At the harmonic transition-state theory on optB88-vdW//rev-vdW-DF2 level, the reaction Ru(EtCp)(dmpd)* → Ru(EtCp)* + dmpd* on Ru(0001) precovered with 7.5 CO per nm² (1.59 nm² cell, dmpd: 2,4-dimethylpentadienyl) (remark: the same calculation in rev-vdW-DF2 missed its lab check on clean surfaces' barriers; the barrier may be too high, as the path starts above the reactants' lowest state; any barrier to entering the layer is left out; DFT didn't follow the whole path; may be too fast, as any rise to the separated fragments isn't counted) shows a log10 of the reaction probability per collision from the gas (300 °C, if the layer doesn't block it) of -6.7.